Simulation summary

## wurtzite zinc oxide (P63mc), complex of Li substituting for Zn and S substituting for O (LiZn–SO), charge 0, spin 1/2, about Cs symmetry, nucleus: Zn with 3 O at 1.94 to 1.95 Å and 1 S at 2.28 Å, 2.28 Å from the atom with the most spin, mean of 2 alike
HSE06 results
remark: this charge is never the stable one; the isotropic part lacks core polarization
⁶⁷Zn HFC tensor eigenvalue of least magnitude: -11.2 MHz
middle ⁶⁷Zn A-tensor principal value (ordered by magnitude): -13.0 MHz
⁶⁷Zn principal hyperfine coupling constant (largest in magnitude): -17.1 MHz